crystal	symmetry	system	method	remark	result
Ni2Al3	P-3m1	0.2 at.% Ni-rich	RPBE + transition-state theory with r2SCAN vibrations	the same calculation in r2SCAN missed its lab check on diffusion in compounds; leaves out a mechanism that could be faster; a lower path may exist	Arrhenius activation energy of the c-axis mass-transport diffusion coefficient of Al (not the tracer coefficient) at 300 °C 3.15 eV; log10 of the mass-transport (non-tracer) diffusion coefficient of Al along the c axis in cm²/s at 100 °C -44.4; log10 of the mass-transport (non-tracer) diffusion coefficient of Al along the c axis in cm²/s at 300 °C -29.6; log10 of the mass-transport (non-tracer) diffusion coefficient of Al along the c axis in cm²/s at 400 °C -25.5
Os2Al3	I4/mmm	0.2 at.% Os-rich	PBEsol + transition-state theory with r2SCAN vibrations	the same calculation in r2SCAN missed its lab check on diffusion in compounds; uses lower magnetic states in which it wasn't relaxed; a lower path may exist	Arrhenius activation energy of the basal-plane mass-transport diffusion coefficient of Al (not the tracer coefficient) at 300 °C 2.68 eV; lg(D⊥c/(cm²/s)) of Al, net-transport non-tracer diffusivity, T = 100 °C -38.3; lg(D⊥c/(cm²/s)) of Al, net-transport non-tracer diffusivity, T = 300 °C -25.8; lg(D⊥c/(cm²/s)) of Al, net-transport non-tracer diffusivity, T = 400 °C -22.3
Al3Ni	Pnma	0.2 at.% excess Ni	PBEsol + transition-state theory with r2SCAN vibrations	the same calculation in r2SCAN missed its lab check on diffusion in compounds; leaves out a mechanism that could be faster; a lower path may exist	Arrhenius activation energy of the c-axis mass-transport diffusion coefficient of Al (not the tracer coefficient) at 300 °C 1.67 eV; log10 of the mass-transport (non-tracer) diffusion coefficient of Al along the c axis in cm²/s at 100 °C -24.5; log10 of the mass-transport (non-tracer) diffusion coefficient of Al along the c axis in cm²/s at 300 °C -16.7; log10 of the mass-transport (non-tracer) diffusion coefficient of Al along the c axis in cm²/s at 400 °C -14.5
Al8Mo3	C2/m	Mo excess of 0.2 at.%, monoclinic cell setting with β = 101°	RPBE + transition-state theory with r2SCAN vibrations	the same calculation in r2SCAN missed its lab check on diffusion in compounds; a lower path may exist	local Arrhenius slope at 300 °C, as an activation energy, of the net-transport (not tracer) diffusivity of Al in the b direction 2.17 eV; base-10 logarithm of the net-transport diffusion coefficient of aluminum along [010], as distinct from its tracer value, in cm²/s at 100 °C -31.5; base-10 logarithm of the net-transport diffusion coefficient of aluminum along [010], as distinct from its tracer value, in cm²/s at 300 °C -21.3; base-10 logarithm of the net-transport diffusion coefficient of aluminum along [010], as distinct from its tracer value, in cm²/s at 400 °C -18.5
copper dialuminide	I4/mcm	stoichiometric compound	r2SCAN + transition-state theory with r2SCAN vibrations	this method missed its lab check on diffusion in compounds; a lower path may exist	Arrhenius activation energy of the basal-plane mass-transport diffusion coefficient of Al (not the tracer coefficient) at 300 °C 1.78 eV; lg(D⊥c/(cm²/s)) of Al, net-transport non-tracer diffusivity, T = 100 °C -25.6; lg(D⊥c/(cm²/s)) of Al, net-transport non-tracer diffusivity, T = 300 °C -17.2; lg(D⊥c/(cm²/s)) of Al, net-transport non-tracer diffusivity, T = 400 °C -14.9; pre-exponential factor of the net-transport (non-tracer) diffusion coefficient of Al in the basal plane 0.02 cm²/s; basal-plane activation volume ΔV* of the net-transport diffusion coefficient of Al (not the tracer coefficient) 1.02 atomic volumes
HfAl	Cmcm	0.2 at.% Hf-rich	PBEsol + transition-state theory with r2SCAN vibrations	the same calculation in r2SCAN missed its lab check on diffusion in compounds; a lower path may exist	activation energy for net-transport (not tracer) diffusion of Al along the a axis at 300 °C 2.66 eV; base-10 logarithm of the net-transport diffusion coefficient of aluminum along [100], as distinct from its tracer value, in cm²/s at 100 °C -40.0; base-10 logarithm of the net-transport diffusion coefficient of aluminum along [100], as distinct from its tracer value, in cm²/s at 300 °C -27.4; base-10 logarithm of the net-transport diffusion coefficient of aluminum along [100], as distinct from its tracer value, in cm²/s at 400 °C -23.9
zirconium trialuminide	I4/mmm	D0_23 structure, 0.2 at.% excess Al	RPBE + transition-state theory with r2SCAN vibrations	the same calculation in r2SCAN missed its lab check on diffusion in compounds; a lower path may exist	Arrhenius activation energy of the c-axis mass-transport diffusion coefficient of Al (not the tracer coefficient) at 300 °C 2.93 eV; log10 of the mass-transport (non-tracer) diffusion coefficient of Al along the c axis in cm²/s at 100 °C -39.7; log10 of the mass-transport (non-tracer) diffusion coefficient of Al along the c axis in cm²/s at 300 °C -25.9; log10 of the mass-transport (non-tracer) diffusion coefficient of Al along the c axis in cm²/s at 400 °C -22.1
Al3Ta	I4/mmm	0.2 at.% excess Al, D022 structure	RPBE + transition-state theory with r2SCAN vibrations	the same calculation in r2SCAN missed its lab check on diffusion in compounds; a lower path may exist	Arrhenius activation energy of the c-axis mass-transport diffusion coefficient of Al (not the tracer coefficient) at 300 °C 2.94 eV; log10 of the mass-transport (non-tracer) diffusion coefficient of Al along the c axis in cm²/s at 100 °C -39.8; log10 of the mass-transport (non-tracer) diffusion coefficient of Al along the c axis in cm²/s at 300 °C -25.9; log10 of the mass-transport (non-tracer) diffusion coefficient of Al along the c axis in cm²/s at 400 °C -22.1
AuAl	P21/m	0.2 at.% excess Au, cell with β = 92°	RPBE + transition-state theory with r2SCAN vibrations	the same calculation in r2SCAN missed its lab check on diffusion in compounds; a lower path may exist	Arrhenius activation energy at 300 °C of the net-transport (not tracer) diffusivity of Al (across (100)) 0.93 eV; log10 of the net-transport (not tracer) diffusivity of Al in cm²/s at 100 °C (across (100)) -15.2; log10 of the net-transport (not tracer) diffusivity of Al in cm²/s at 300 °C (across (100)) -10.7; log10 of the net-transport (not tracer) diffusivity of Al in cm²/s at 400 °C (across (100)) -9.5
PtAl	P213	0.2 at.% Al-rich	r2SCAN + transition-state theory with r2SCAN vibrations	this method missed its lab check on diffusion in compounds; a lower path may exist	diffusion activation energy Q of Al for net transport, not tracer diffusion, at 300 °C 2.75 eV; log10 of the mass-transport (non-tracer) diffusion coefficient of Al in cm²/s at 100 °C -42.2; log10 of the mass-transport (non-tracer) diffusion coefficient of Al in cm²/s at 300 °C -29.2; log10 of the mass-transport (non-tracer) diffusion coefficient of Al in cm²/s at 400 °C -25.6; Arrhenius prefactor of the net-transport (non-tracer) diffusivity of Al 9e-06 cm²/s; activation volume for net-transport (non-tracer) diffusion of Al 0.98 atomic volumes
Al2Ca	Fd-3m	stoichiometric crystal	r2SCAN + transition-state theory with r2SCAN vibrations	this method missed its lab check on diffusion in compounds; a lower path may exist	diffusion activation energy Q of Al for net transport, not tracer diffusion, at 300 °C 2.21 eV; log10 of the mass-transport (non-tracer) diffusion coefficient of Al in cm²/s at 100 °C -30.5; log10 of the mass-transport (non-tracer) diffusion coefficient of Al in cm²/s at 300 °C -20.1; log10 of the mass-transport (non-tracer) diffusion coefficient of Al in cm²/s at 400 °C -17.2; Arrhenius prefactor of the net-transport (non-tracer) diffusivity of Al 0.2 cm²/s; activation volume for net-transport (non-tracer) diffusion of Al 0.81 atomic volumes
Al2Ti	Cmmm	stoichiometric, a < b	PBEsol + transition-state theory with r2SCAN vibrations	the same calculation in r2SCAN missed its lab check on diffusion in compounds; a lower path may exist	activation energy for net-transport (not tracer) diffusion of Al along the a axis at 300 °C 2.80 eV; base-10 logarithm of the net-transport diffusion coefficient of aluminum along [100], as distinct from its tracer value, in cm²/s at 100 °C -39.3; base-10 logarithm of the net-transport diffusion coefficient of aluminum along [100], as distinct from its tracer value, in cm²/s at 300 °C -26.1; base-10 logarithm of the net-transport diffusion coefficient of aluminum along [100], as distinct from its tracer value, in cm²/s at 400 °C -22.4